DFT results

| crystal | symmetry | case | theory | remark | result |
|---|---|---|---|---|---|
| clean (0001) surface of ruthenium | - | reaction [C2H3O2]* + HfCpCl3 → Cl* + [C2H3O2]Hf(C5H5)Cl2* (HfCpCl3 = trichloro(cyclopentadienyl)hafnium) at a full inhibitor layer of acetic acid (bound by AcOH → C2H3O2* + ½ H2; 7.6 per nm²), less one molecule per cell,, cell footprint 1.57 nm² | rev-vdW-DF2//r2SCAN+rVV10 | not checked against measurements | transition-state energy referenced to the reactants at infinite separation 0.66 eV; activation barrier from the adsorbed state 0.99 eV; reaction energy to the adsorbed products, relative to the separated reactants -0.95 eV |
| wurtzite Al0.75Sc0.25N with La on 16.7% of the cation sites | - | (0001) film at -3% biaxial strain, one quasi-random Al28Sc12La8N48 cell, uniform polarization reversal through the layered hexagonal structure | r²SCAN | not checked against measurements | transition-state energy for polarization switching, relative to the initial polar state 388.8 meV per formula unit; total energy change on polarization reversal with the dopant configuration frozen -6.5 meV per formula unit; spontaneous polarization P_s (half the switched charge along c) 119.7 μC/cm2 |
| bare Cu(111) | - | Si2Cl6 adsorbed on a full inhibitor layer of butanethiol (bound by BuSH → C4H9S* + ½ H2; 6.1 per nm²), less one molecule per cell,, 1.48 nm² cell | rev-vdW-DF2//r2SCAN+rVV10 | not checked against measurements | energy change on adsorption of the intact molecule (negative if bound) -0.53 eV |
| HfO2 | Pca21 | vacancy of Hf, net spin 0 μB at charge -2 and 1 μB at charge -3, in a metastable form at charge -2 | HISS + one-dimensional multiphonon theory with HSE06 coupling | a lower electronic state was found; one charge is never the lowest (negative U); the carrier changes its orbital on the way; one vibration describes it poorly; other routes probably dominate; such values missed their lab check badly, and real capture can be far faster | hole trapping cross-section at room temperature, direct multiphonon mechanism, trap charge -3 before capture 1.5e-18 cm² |